Computed values

crystal; space group; case; theory; remark; result; experimental value
Ba2Pt2SnSbGe4; Amm2; -; HSE12s+SOC; doubtful: the average over energy may be far from the value at the Fermi level itself, and can even change the other way; electronic density of states near the Fermi level (within about 0.4 eV) 0.280 states/eV per atom; -
Cu4Ca4SbAs3; #107; at 20 GPa; hybrid DFT (HSE06); -; electronic density of states near the Fermi level (within about 0.4 eV) 0.060 states/eV per atom; -
Pt5Pd3B4; #8; -; DFT-PBEsol; -; "electronic density of states near the Fermi level (within about 0.4 eV) 0.269 states/eV per atom; Hill shear modulus 53.85 GPa; aggregate Young's modulus Y (VRH) 149.9 GPa; highest phonon frequency at q = 0 for the cell used in the calculation 688.6 1/cm; ΔH_mix relative to Pd2B (Pnnm) and Pt2B (Pnnm) -19.46 meV atom⁻¹; Poisson's ratio (Hill) 0.392"; -
Sn2Ge3; #160; -; DFT (r2SCAN); -; "electronic density of states near the Fermi level (within about 0.4 eV) 0.056 states/eV per atom; highest phonon frequency at q = 0 for the cell used in the calculation 265.2 1/cm"; -
AlTaIn2B8; #191; -; DFT-PBEsol; -; electronic density of states near the Fermi level (within about 0.4 eV) 0.271 states/eV per atom; -
AlTi3CN MAX phase; #164; -; WC; -; electronic density of states near the Fermi level (within about 0.4 eV) 0.416 states/eV per atom; -
Cu4MgP2; #136; -2.4% biaxial strain in the (001) plane; DFT-PBEsol; -; "electronic density of states near the Fermi level (within about 0.4 eV) 0.156 states/eV per atom; strain energy Es 8.535 meV atom⁻¹; average in-plane stress (tensile positive) -4.520 GPa"; -
AgMn3N; #115; -; DFT-PBEsol; -; "electronic density of states near the Fermi level (within about 0.4 eV) 0.828 states/eV per atom; max. atomic spin moment ms 2.641 μ_B"; AgMn3N (Pm-3m): ordered moment = 3.1 μB (for Mn)
Au4Ca4AsP3; #42; -; HISS; -; "electronic density of states near the Fermi level (within about 0.4 eV) 0.153 states/eV per atom; ΔH_mix relative to CaAuAs (P-6m2) and CaAuP (P-6m2) 0.285 meV atom⁻¹"; -
V4CrW; P2/m; -; DFT (LDA); -; electronic density of states near the Fermi level (within about 0.4 eV) 1.191 states/eV per atom; -
Ag4Mg2CaSr5; #139; -; LDA+U; -; electronic density of states near the Fermi level (within about 0.4 eV) 0.764 states/eV per atom; -
RuIrLa4Ca4; #139; -; DFT (r2SCAN); -; "electronic density of states near the Fermi level (within about 0.4 eV) 0.881 states/eV per atom; highest phonon frequency at q = 0 for the cell used in the calculation 209.2 1/cm"; -
Mo2H; #141; -; hybrid DFT (HSE06); -; "electronic density of states near the Fermi level (within about 0.4 eV) 0.529 states/eV per atom; Hill shear modulus 89.33 GPa; aggregate Young's modulus Y (VRH) 240.1 GPa; elastic stiffness constant C11 421.7 GPa; elastic stiffness constant C12 179.0 GPa; elastic stiffness constant C13 171.6 GPa"; -
L12 Au3Pt; -; -; hybrid DFT (HSE06); -; "electronic density of states near the Fermi level (within about 0.4 eV) 0.314 states/eV per atom; highest phonon frequency at q = 0 for the cell used in the calculation 160.4 1/cm"; -
La5Si2O12; #12; -; optB88-vdW; -; electronic density of states near the Fermi level (within about 0.4 eV) 0.573 states/eV per atom; -
TiSi4TaC6; #156; +1.2% biaxial strain in the (10-10) plane; DFT (r2SCAN); doubtful: the average over energy may be far from the value at the Fermi level itself, and can even change the other way; electronic density of states near the Fermi level (within about 0.4 eV) 0.171 states/eV per atom; -
NiZn3Ru4P4; #215; -; r2SCAN+rVV10; doubtful; electronic density of states near the Fermi level (within about 0.4 eV) 0.517 states/eV per atom; -
PdNi2Ga; P4/mmm; -; DFT-PBEsol; -; "electronic density of states near the Fermi level (within about 0.4 eV) 0.962 states/eV per atom; spin polarisation in the vicinity of the Fermi level -30.78 %; Hill shear modulus 75.18 GPa; aggregate Young's modulus Y (VRH) 200.2 GPa; highest phonon frequency at q = 0 for the cell used in the calculation 279.2 1/cm; max. atomic spin moment ms 0.359 μ_B"; -
Al6Rh4NbTa; #139; -; DFT-PBEsol; -; "electronic density of states near the Fermi level (within about 0.4 eV) 0.369 states/eV per atom; Hill shear modulus 96.18 GPa; aggregate Young's modulus Y (VRH) 246.7 GPa; highest phonon frequency at q = 0 for the cell used in the calculation 399.1 1/cm; ΔH_mix relative to NbRh2Al3 (P4/mmm) and TaRh2Al3 (P4/mmm) 1.760 meV atom⁻¹; Poisson's ratio (Hill) 0.282"; -
GaMg3Sr2; #166; -; DFT (r2SCAN); -; "electronic density of states near the Fermi level (within about 0.4 eV) 0.636 states/eV per atom; highest phonon frequency at q = 0 for the cell used in the calculation 269.0 1/cm"; -
VTiTaC3; C2; -; AM05; -; electronic density of states near the Fermi level (within about 0.4 eV) 0.404 states/eV per atom; -
NiCaC; #131; -; BLYP; -; electronic density of states near the Fermi level (within about 0.4 eV) 0.476 states/eV per atom; -
TaSc3O; #221; -; hybrid DFT (HSE06); -; "electronic density of states near the Fermi level (within about 0.4 eV) 0.947 states/eV per atom; highest phonon frequency at q = 0 for the cell used in the calculation 399.8 1/cm"; -
In3Ga2B2Bi7; #160; -; DFT (LDA); -; electronic density of states near the Fermi level (within about 0.4 eV) 0.223 states/eV per atom; -
GeSn2Si; #8; -; DFT-PBEsol; -; "electronic density of states near the Fermi level (within about 0.4 eV) 0.124 states/eV per atom; highest phonon frequency at q = 0 for the cell used in the calculation 353.5 1/cm; ΔH_mix relative to GeSi3 (Cmme) and GeSn3 (Cmme) 68.18 meV atom⁻¹"; -
InB5P3Sb3; #156; -; hybrid DFT (HSE06); -; "electronic density of states near the Fermi level (within about 0.4 eV) 0.120 states/eV per atom; elastic stiffness constant C11 198.4 GPa; elastic stiffness constant C12 73.17 GPa; elastic stiffness constant C13 8.12 GPa; elastic stiffness constant C33 71.89 GPa; elastic stiffness constant C44 -5.75 GPa"; -
Pb3La6O2; #139; on the lattice of La6Sn3O2; r2SCAN+rVV10; -; electronic density of states near the Fermi level (within about 0.4 eV) 0.490 states/eV per atom; -
Hf2ZrVZn2Ga2; C222; -; r2SCAN+SOC; -; electronic density of states near the Fermi level (within about 0.4 eV) 0.618 states/eV per atom; -
RuW; #2; -; DFT (r2SCAN); -; "electronic density of states near the Fermi level (within about 0.4 eV) 0.725 states/eV per atom; direction-averaged Drude plasma frequency 5.393 eV; direction-averaged ρλ 10.01 10⁻¹⁶ Ω m²"; -
Ag2Pd4SrBa3; #5; -; DFT (r2SCAN); -; "electronic density of states near the Fermi level (within about 0.4 eV) 0.399 states/eV per atom; highest phonon frequency at q = 0 for the cell used in the calculation 141.1 1/cm; ΔH_mix relative to Sr2Pd2Ag (Immm) and Ba2Pd2Ag (Immm) 3.603 meV atom⁻¹"; -
Sn8Au2PdNi; #139; -; hybrid DFT (HSE06); -; electronic density of states near the Fermi level (within about 0.4 eV) 0.365 states/eV per atom; -
TaN (tantalum nitride); #194; -; r2SCAN+SOC; -; electronic density of states near the Fermi level (within about 0.4 eV) 0.237 states/eV per atom; -